DFT results

r2SCAN-D4/SMD//B3LYP-D4 gives neutral aqueous hydrolysis of MoO2(OH)–OMoO2OH (a cluster mimicking MoO3) at the Mo–O bond (hydrolytic cleavage in neat water with 3 additional explicit waters) (remark: this method missed its lab check; rough, as its top isn't a saddle; the metal has fewer neighbors than in many solids, so may react far more easily than its film; the metal may hold too few waters; ωB97M-V's barriers on metals are below measured ones; forms with a further bridge, which can be much lower, were left out) a Δ‡G at 25 °C (greatest increase from the reactants or any preceding local minimum) of 22.2 kJ/mol and a log10 of the Eyring rate constant per bond (s⁻¹) in pure water at 25 °C of 8.9. ωB97M(2)//PBE0-D3(BJ) predicts that the gas-phase reaction Al(MeCp)I2 → AlHI2 + cyclo[C(CH2)CHCHCHCH] (remark: the same calculation in ωB97M-V missed its lab check on main-group barriers; a bond opens before this saddle, over an unknown barrier) has a ΔH‡_298 (single step) of 212.6 kJ/mol. r2SCAN-D4//ωB97X-D3(BJ) predicts that gaseous Se(NMe2)⁺ (singlet, cation of: (dimethylamido)selenium) has a S–T gap E_triplet − E_singlet (without ZPVE) of 0.32 eV. HSE06 on r2SCAN geometries predicts that a Zn atom (bonded to 4 O at 1.90 to 2.08 Å) in amorphous indium gallium zinc oxide with an atomic ratio of In:Ga:Zn = 3:2:1 (defect-free, melt-quenched sample 1) (remark: such values missed their lab check; a learned potential made the glass) has a ⁶⁷Zn C_Q of 21.6 MHz.